Calculated properties

[DFT-r2SCAN] Pt7AsS13 [P2/m]: total magnetic moment per atom = 0.0 Bohr magnetons per atom